{"formula": "In4 La1 Sr3", "sg": "P4/mmm, #123", "xc": "MS1", "near-Fermi-level density of states (DOS, window half-width ≈ 0.4 eV) [states/eV per atom]": 0.573}
{"formula": "L12 Ni3Fe", "sg": "Pm-3m", "measured": "ordered moment 2.97 μB (Cu3Au type (L1_2), for Fe, 298 K, neutron diffraction and magnetization)", "xc": "rev-vdW-DF2", "near-Fermi-level density of states (DOS, window half-width ≈ 0.4 eV) [states/eV per atom]": 0.938, "spin polarization near EF [%]": -61.24, "highest spin moment of any atom [μB]": 2.834}
{"formula": "CrMnSe4", "case": "sheet", "xc": "GAM", "near-Fermi-level density of states (DOS, window half-width ≈ 0.4 eV) [states/eV per atom]": 0.400, "spin polarization near EF [%]": 61.16, "highest spin moment of any atom [μB]": 3.439}
{"formula": "Ba1 Ga2 Mg1 Pt2", "sg": "C2/m, #12", "xc": "PBEsol", "near-Fermi-level density of states (DOS, window half-width ≈ 0.4 eV) [states/eV per atom]": 0.452}
{"formula": "La7Bi3N2", "sg": "Cmmm", "xc": "PBEsol", "near-Fermi-level density of states (DOS, window half-width ≈ 0.4 eV) [states/eV per atom]": 0.792, "polycrystalline shear modulus in the Voigt-Reuss-Hill approximation [GPa]": 32.06, "VRH-averaged elastic modulus E [GPa]": 82.23, "Poisson's ratio (Voigt–Reuss–Hill average)": 0.282, "longitudinal wave speed cL in a polycrystal [km s⁻¹]": 3.546, "polycrystalline shear wave velocity [km s⁻¹]": 1.953}
{"formula": "In2 O1 Y4", "sg": "P21/m, #11", "xc": "MS-B86bl", "near-Fermi-level density of states (DOS, window half-width ≈ 0.4 eV) [states/eV per atom]": 0.609}
{"formula": "Co1 Mn1 Pt1 Ti1", "sg": "F-43m, #216", "xc": "PBEsol", "near-Fermi-level density of states (DOS, window half-width ≈ 0.4 eV) [states/eV per atom]": 0.886, "spin polarization near EF [%]": -11.68, "highest spin moment of any atom [μB]": 3.515}
{"formula": "Nb8 V1", "sg": "I4/mmm, #139", "case": "tungsten dopant on a niobium site (14-fold site), 12.5% W", "xc": "r²SCAN", "near-Fermi-level density of states (DOS, window half-width ≈ 0.4 eV) [states/eV per atom]": 1.255}
{"formula": "EuTaO4", "sg": "C2/c", "xc": "r²SCAN", "near-Fermi-level density of states (DOS, window half-width ≈ 0.4 eV) [states/eV per atom]": 0.173, "spin polarization near EF [%]": 98.78, "highest spin moment of any atom [μB]": 6.016}
{"formula": "La5PSe4", "sg": "I4/mmm", "xc": "BEEF-vdW", "near-Fermi-level density of states (DOS, window half-width ≈ 0.4 eV) [states/eV per atom]": 0.638}
{"formula": "SnNbVS6", "sg": "P3m1", "case": "P substituting for S (site 5 of 6), 16.7% P", "xc": "r2SCAN+rVV10", "near-Fermi-level density of states (DOS, window half-width ≈ 0.4 eV) [states/eV per atom]": 0.349, "spin polarization near EF [%]": 59.95, "net magnetic moment of the simulation cell (spin only) [μB]": 1.045, "highest spin moment of any atom [μB]": 1.299}
{"formula": "C3 Hf1 Nb1 V1", "sg": "P3m1, #156", "xc": "HSE06", "near-Fermi-level density of states (DOS, window half-width ≈ 0.4 eV) [states/eV per atom]": 0.235}
{"formula": "S3 Zr2", "sg": "C2/m, #12", "xc": "HSE06", "near-Fermi-level density of states (DOS, window half-width ≈ 0.4 eV) [states/eV per atom]": 0.364}
{"formula": "Mn1 Nb2 Pd1", "sg": "P4/mmm, #123", "xc": "r2SCAN+rVV10", "near-Fermi-level density of states (DOS, window half-width ≈ 0.4 eV) [states/eV per atom]": 0.702}
{"formula": "B4 Mo2 Ti3 W1", "sg": "Amm2, #38", "xc": "HSE06", "near-Fermi-level density of states (DOS, window half-width ≈ 0.4 eV) [states/eV per atom]": 0.262}
{"formula": "Fe2 Mn1 Ni2 Pt1", "sg": "Pm, #6", "case": "lithium dopant on a nickel site (next to 6 Fe, 2 Mn, 3 Ni and 1 Pt), 8.33% Li", "xc": "PBEsol", "near-Fermi-level density of states (DOS, window half-width ≈ 0.4 eV) [states/eV per atom]": 0.968, "spin polarization near EF [%]": -11.78, "highest spin moment of any atom [μB]": 3.220}
{"formula": "Hf3ZrCo4Ni4Zn4", "sg": "P-43m", "xc": "r²SCAN", "near-Fermi-level density of states (DOS, window half-width ≈ 0.4 eV) [states/eV per atom]": 0.678, "excess enthalpy over a mechanical mixture of F-43m ZrCoNiZn and F-43m HfCoNiZn [meV/atom]": 0.373}
{"formula": "Cu3 O4 Y1", "sg": "Pm-3n, #223", "xc": "MS0", "near-Fermi-level density of states (DOS, window half-width ≈ 0.4 eV) [states/eV per atom]": 0.383}
{"formula": "O7 V2 Y2", "sg": "Fd-3m, #227", "xc": "HSE06", "near-Fermi-level density of states (DOS, window half-width ≈ 0.4 eV) [states/eV per atom]": 0.000, "highest spin moment of any atom [μB]": 0.885}
{"formula": "V3S4", "sg": "P63/m", "case": "W substituting for V, 1 in 12", "xc": "r²SCAN", "near-Fermi-level density of states (DOS, window half-width ≈ 0.4 eV) [states/eV per atom]": 0.450}
{"formula": "Au4 Ga8 Mn3 Re1", "sg": "Fmm2, #42", "xc": "PBEsol", "near-Fermi-level density of states (DOS, window half-width ≈ 0.4 eV) [states/eV per atom]": 0.466, "spin polarization near EF [%]": -15.14, "highest spin moment of any atom [μB]": 2.901, "excess enthalpy over a mechanical mixture of Pmma MnAuGa2 and Pmma ReAuGa2 [meV/atom]": -11.49}
{"formula": "Ga1 N1 Zr2", "sg": "P63/mmc, #194", "case": "neutral native gallium interstitial, 32-atom cell", "xc": "r2SCAN+SOC", "near-Fermi-level density of states (DOS, window half-width ≈ 0.4 eV) [states/eV per atom]": 0.359}
{"formula": "Hf2 O1", "sg": "Pnnm, #58", "case": "selenium dopant on an oxygen site, 1 in 8", "xc": "HSE06", "near-Fermi-level density of states (DOS, window half-width ≈ 0.4 eV) [states/eV per atom]": 0.243}
{"formula": "Co1 Mo1 Ti1 V1", "sg": "P4mm, #99", "case": "aluminum dopant on a cobalt site, 1 in 8", "xc": "r2SCAN+rVV10", "near-Fermi-level density of states (DOS, window half-width ≈ 0.4 eV) [states/eV per atom]": 0.811, "spin polarization near EF [%]": 19.02, "net magnetic moment of the simulation cell (spin only) [μB]": 3.488, "highest spin moment of any atom [μB]": 1.411}